First-principles data

single ruthenium adatom at the B-type step edge, with its triangular microfacet, on copper (111) by transition-state theory on PBEsol with r²SCAN+rVV10's prefactor (remark: the same calculation in r2SCAN+rVV10 missed its lab check on barriers; the adatom is metastable, as it's lower once it enters or rearranges the surface; the prefactor is assumed, and may be tenfold off; only a scale, as the barrier is under 3 kT) => push-out rate per path for descending the step at 25 °C 5.4e+11 s⁻¹, push-out rate per path for descending the step at 100 °C 6.5e+11 s⁻¹, push-out rate per path for descending the step at 250 °C 8e+11 s⁻¹, push-out rate per path for descending the step at 400 °C 9e+11 s⁻¹
a single Rh adatom at an A step (with a square microfacet), with Si in every second site of its edge, of Rh(111) by transition-state theory on RPBE with PBEsol's prefactor (remark: the same calculation in r2SCAN+rVV10 missed its lab check on barriers; the adatom is metastable, as it's lower once it enters or rearranges the surface; the added element's arrangement is assumed; the prefactor is assumed, and may be tenfold off; only a scale, as the barrier is under 3 kT) => push-out rate per path for descending the step at 100 °C 1.2e+11 s⁻¹, push-out rate per path for descending the step at 250 °C 2.7e+11 s⁻¹, push-out rate per path for descending the step at 400 °C 4.2e+11 s⁻¹
a single Mo adatom at a close-packed step, with W in every second site of its edge, of Mo(110) by transition-state theory on r²SCAN+rVV10 (remark: this method missed its lab check on barriers; the slab's magnetism may be an artefact; the added element's arrangement is assumed; the prefactor is assumed, and may be tenfold off) => push-out rate per path for descending the step at 25 °C 0.034 s⁻¹, push-out rate per path for descending the step at 100 °C 20 s⁻¹, push-out rate per path for descending the step at 250 °C 29000 s⁻¹, push-out rate per path for descending the step at 400 °C 1.6e+06 s⁻¹